First-principles data

| Compound | Space group | Case | Functional | Remark | Stored defect energy after relaxation [eV] |
|---|---|---|---|---|---|
| trisilicon tetranitride (Si3N4) | - | knocked-on nitrogen atom, β-Si3N4 structure, off the threefold axes, bonded to 3 Si, 182-atom cell at 0 K, kicked about 3° off [-1010], 55° from pointing at a bonded neighbour, on a line that passes 0.5 Å from the N atom 4.1 Å ahead, one trajectory after a recoil of 17.2 eV | PBEsol on r2SCAN geometries | not checked against measurements | 9.53 |
| aluminum(III) oxide (Al2O3) | - | knocked-on oxygen atom, corundum structure, bonded to 4 Al, 190-atom cell at 0 K, kicked along [-0.77 -0.23 1 0.05], 53° from pointing at a bonded neighbour, on a line that passes 0.6 Å from the O atom 2.5 Å ahead, one trajectory after a recoil of 24.8 eV | HSE06 on r2SCAN geometries | not checked against measurements | 11.22 |
| cubic SiGe | F-43m, no. 216 | knocked-on silicon atom, bonded to 4 Ge, 144-atom cell at 0 K, kicked about 3° off [110], 38° from pointing at a bonded neighbour, on a line that passes 0.2 Å from the Si atom 3.9 Å ahead, one trajectory after a recoil of 20.6 eV | PBEsol on r2SCAN geometries | not checked against measurements | 5.36 |
| SiO2 | - | recoiling O atom, α-quartz structure, bonded to 2 Si, 180-atom cell at 0 K, kicked along [-0.78 1 -0.22 -0.16], 89° from pointing at a bonded neighbour, on a line that passes 0.8 Å from the O atom 3.5 Å ahead, one trajectory after a recoil of 13.1 eV | r²SCAN | not checked against measurements | 7.59 |